Compound  Space group  Case  Method  Remark  50% accumulation frequency of the lattice thermal conductivity [THz]  MFP at the 50% point of the phonon thermal conductivity accumulation function [nm]
4H-carborundum  -  Se substitutional on C, 4H, C(h) site, neutral defects at 1×10²⁰ cm⁻³, 300 K, RTA  r2SCAN + T-matrix and Boltzmann transport  this method missed its lab check  2.4  1700
cubic indium sesquioxide  -  Li interstitial, +1 charge state, 1 × 10²⁰ defects per cm³, at 300 K within the relaxation time approximation, excluding scattering by free carriers  r2SCAN + T-matrix and Boltzmann transport  this method missed its lab check on dopants that give free carriers; the defect's scattering is probably a little low  1.5  130
cubic BAs  F-43m  interstitial Cr, neutral, 1e20 defects/cm³, 300 K, relaxation-time approximation  r2SCAN + T-matrix and Boltzmann transport  this method missed its lab check  1.8  1100
zinc-blende gallium monophosphide  -  As substitutional on Ga, +2 charge state, 1 × 10²⁰ defects per cm³, at 300 K within the relaxation time approximation, excluding scattering by free carriers  r2SCAN + T-matrix and Boltzmann transport  this method missed its lab check on dopants that give free carriers; the defect's scattering is probably a little low  1.9  800
B1 magnesium monoxide  -  Zn substitutional on Mg, defect charge q = 0, n_def = 1 × 10^20 cm^-3, T = 300 K, RTA solution  r2SCAN + T-matrix and Boltzmann transport  this method missed its lab check  6.8  28
diamond cubic elemental silicon  -  substitutional Be, -2 charge state, 1 × 10²⁰ defects per cm³, at 300 K within the relaxation time approximation, excluding scattering by free carriers  HSE06 (partly with r2SCAN force constants) + T-matrix and Boltzmann transport  the same calculation in r2SCAN missed its lab check on dopants that give free carriers  2.3  810
cubic diamond (carbon)  -  substitutional In, -1 charge state, 1 × 10²⁰ defects per cm³, at 300 K within the relaxation time approximation, excluding scattering by free carriers  r2SCAN + T-matrix and Boltzmann transport  this method missed its lab check on dopants that give free carriers  12  130
zinc-blende Ge0.5Si0.5  -  Ga substitutional on Ge, ordered structure, -1 charge state, defect concentration 1×10²⁰ cm⁻³, 300 K, RTA, electron-phonon scattering neglected  r2SCAN + T-matrix and Boltzmann transport  this method missed its lab check on dopants that give free carriers; the real, disordered material conducts heat much less well  2.0  850
beta-trisilicon tetranitride  -  O substitutional on N, N(2c) site on the C3 axis, q = +1, no phonon–carrier scattering, n_def = 1×10²⁰ cm⁻³, T = 300 K, BTE-RTA  PBEsol (partly with r2SCAN force constants) + T-matrix and Boltzmann transport  the same calculation in r2SCAN missed its lab check on dopants that give free carriers; the defect's scattering is probably a little low; this method makes the pure crystal's conductivity far too high  4.7  230
baddeleyite-type hafnium dioxide  -  Li interstitial, +1 charge state, 1 × 10²⁰ defects per cm³, at 300 K within the relaxation time approximation, excluding scattering by free carriers  HSE06 (partly with r2SCAN force constants) + T-matrix and Boltzmann transport  the same calculation in r2SCAN missed its lab check on dopants that give free carriers; the defect's scattering is probably a little low; the host's anharmonic force constants fit less well than usual; rough, as an atom is too loosely held to be harmonic  2.2  42
zinc-blende indium monophosphide  F-43m, #216  vanadium substitutional on In, charge q = 0, 2S = 2, n_def = 1×10²⁰ cm⁻³, T = 300 K, BTE-RTA  HSE06 (partly with r2SCAN force constants) + T-matrix and Boltzmann transport  the same calculation in r2SCAN missed its lab check; leaves out scattering by the defect's spin or reorientation  1.3  600
zinc-blende aluminium antimonide  -  H interstitial, -1 charge state, 1 × 10²⁰ defects per cm³, at 300 K within the relaxation time approximation, excluding scattering by free carriers  r2SCAN + T-matrix and Boltzmann transport  this method missed its lab check on dopants that give free carriers; the defect's scattering is probably a little low  1.1  570
c-boron nitride  -  H substitutional on N, RTA at 300 K, 1×10²⁰ cm⁻³ defects in the -2 charge state, H displaced on relaxation into an interstitial–vacancy-like pair, without phonon–carrier scattering  HSE06 (partly with r2SCAN force constants) + T-matrix and Boltzmann transport  the same calculation in r2SCAN missed its lab check on dopants that give free carriers; the defect's scattering is probably a little low; from a small supercell, whose images affect the defect strongly  6.4  390
rutile germanium oxide  -  In substitutional on Ge, -1 charge state, 1 × 10²⁰ defects per cm³, at 300 K within the relaxation time approximation, excluding scattering by free carriers  PBEsol (partly with r2SCAN force constants) + T-matrix and Boltzmann transport  the same calculation in r2SCAN missed its lab check on dopants that give free carriers; the defect's scattering is probably a little low  3.8  51
wurtzite BeO  P63mc  S on O's site, neutral, 1e20 defects/cm³, 300 K, relaxation-time approximation  HSE06 (partly with r2SCAN force constants) + T-matrix and Boltzmann transport  the same calculation in r2SCAN missed its lab check  8.6  63
alpha-aluminium oxide  -  F interstitial, -1 charge state, 1 × 10²⁰ defects per cm³, at 300 K within the relaxation time approximation, excluding scattering by free carriers  HSE06 (partly with r2SCAN force constants) + T-matrix and Boltzmann transport  the same calculation in r2SCAN missed its lab check on dopants that give free carriers; the defect's scattering is probably a little low  4.2  58
ZnInGaO4 (IGZO)  R3m, #160  As substitutional on In, chemically ordered cell with 1 × 10²⁰ neutral defects per cm³, at 300 K within the relaxation time approximation  r2SCAN + T-matrix and Boltzmann transport  this method missed its lab check; the real, disordered material conducts heat much less well  1.4  240
beta-gallia  C2/m, #12  Ti substitutional on Ga, 1×10²⁰ cm⁻³ defects of charge +1 on octahedral gallium sites, 300 K, within the RTA, free-carrier scattering omitted  PBEsol (partly with r2SCAN force constants) + T-matrix and Boltzmann transport  the same calculation in r2SCAN missed its lab check on dopants that give free carriers; the defect's scattering is probably a little low; the change in the bonds probably reaches beyond the atoms calculated  2.2  76
α-gallium mononitride  -  O interstitial, defect charge q = 0, n_def = 1 × 10^20 cm^-3, T = 300 K, RTA solution  r2SCAN + T-matrix and Boltzmann transport  this method missed its lab check; rough, as an atom is too loosely held to be harmonic  3.6  140
ZB indium monoarsenide  -  Be substitutional on In, -1 charge state, 1 × 10²⁰ defects per cm³, at 300 K within the relaxation time approximation, excluding scattering by free carriers  PBEsol (partly with r2SCAN force constants) + T-matrix and Boltzmann transport  the same calculation in r2SCAN missed its lab check on dopants that give free carriers; the defect's scattering is probably a little low; the host's gap nearly or wholly closes in this functional  0.93  330
zinc-blende GaSb  F-43m  Si on Sb's site, charge -1, no free-carrier scattering, 1e20 defects/cm³, 300 K, relaxation-time approximation  HSE06 (partly with r2SCAN force constants) + T-matrix and Boltzmann transport  the same calculation in r2SCAN missed its lab check on dopants that give free carriers; the defect's scattering is probably a little low  1.1  650
2H-aluminium nitride  -  Se substitutional on N, +1 charge state, 1 × 10²⁰ defects per cm³, at 300 K within the relaxation time approximation, excluding scattering by free carriers  r2SCAN + T-matrix and Boltzmann transport  this method missed its lab check on dopants that give free carriers; the defect's scattering is probably a little low  3.3  170
zinc-blende AlP  F-43m  Si on P's site, charge -1, no free-carrier scattering, 1e20 defects/cm³, 300 K, relaxation-time approximation  HSE06 (partly with r2SCAN force constants) + T-matrix and Boltzmann transport  the same calculation in r2SCAN missed its lab check on dopants that give free carriers; the defect's scattering is probably a little low; the change in the bonds probably reaches beyond the atoms calculated  2.9  250
α-germanium  -  substitutional Bi, +1 charge state, 1 × 10²⁰ defects per cm³, at 300 K within the relaxation time approximation, excluding scattering by free carriers  HSE06 (partly with r2SCAN force constants) + T-matrix and Boltzmann transport  the same calculation in r2SCAN missed its lab check on dopants that give free carriers  0.99  780